DFT results

compound, symmetry, theory, remark, ΔEf [eV per atom], experimental value
rhombohedral BiLaMg2O6, R-3, PBEsol, -, -2.21, -
orthorhombic InGa3PBi3, Pmm2, PET-OMat-S (machine-learned potential), -, 0.02, -
trigonal Ca2GeSe3, P-3m1, PET-OMAD-S (machine-learned potential), -, -1.40, -
orthorhombic AgPd3, Cmmm, PET-OMAD-S (machine-learned potential), -, -0.01, -
rhombohedral LaMgNS, R3m, PET-MAD-S 1.6 (machine-learned potential), -, -1.64, -
LaCo2PbSi, I4mm, PET-OMat-S (machine-learned potential), -, -0.35, -
Mg2Rh4GaSi, P4/mmm, WC, doubtful: it includes the strain energy of another functional's geometry, -0.75, -
monoclinic VSCl, C2/m, LDA, doubtful: it includes the strain energy of another functional's geometry, -1.26, -
GaB2As3, P3m1, PET-OMAD-S (machine-learned potential), -, 0.06, -
trigonal Li2SiF6, P-31m, TM, -, -3.20, Li2SiF6 (P321): formation enthalpy = -2880 kJ/mol (298.15 K)
tetragonal GaK4I5, I4, HSE06, doubtful: it includes the strain energy of another functional's geometry, -1.43, -
CaRhSn5, P4/mmm, r²SCAN, -, -0.34, -
rhombohedral VMo4ZrN6, R3, r²SCAN, -, -0.70, -
HfNi6Al, P-6m2, PBEsol, -, -0.43, -
Al5Y, P4/mmm, BEEF-vdW, -, -0.13, -
orthorhombic K3FrBr4, Cmmm, HSE06, -, -1.90, -
tetragonal Ru2Nb3Ta3, I4mm, r²SCAN, -, -0.25, -
MgGa2Se4, R-3m, r2SCAN+D3(BJ), -, -0.92, -
monoclinic Sr4BaTe5, C2/m, MACE-MPA-0 (machine-learned potential), -, -1.77, -
rhombohedral SnCaSe2, R-3m, RPA@r2SCAN, -, -1.30, -
cubic SnAuPd, F-43m, revTPSS, -, -0.08, -
cubic TiRu2Ta, Fm-3m, RPA@r2SCAN, -, -0.54, -
tetragonal HgBeGeS4, I-4, PBEsol, -, -0.51, -
monoclinic Mg4Se3Te, Cm, HSE06, -, -1.31, -
Nb2CuGe, P4/mmm, LDA, -, -0.18, -
tetragonal ZrHf4N4, I4/m, r²SCAN, -, -1.73, -
ScRhAu2, I4/mmm, MS2, -, -0.66, -
Cu3NbSe3Te, R3m, OFR2, -, -0.49, -
orthorhombic CuNb, Pmmn, PET-MAD-S 1.6 (machine-learned potential), doubtful: it relaxed to a cell whose proportions differ from the given one's by over 8%, 0.09, -
triclinic Al2Ga2Te3SSe2, P1, LDA, doubtful: it includes the strain energy of another functional's geometry, -0.50, -
orthorhombic NiReB2, Amm2, r²SCAN, -, -0.21, -
tetragonal Al3AgFeMn, I4/mmm, SCAN+rVV10, doubtful: the cell isn't fully relaxed, -0.27, -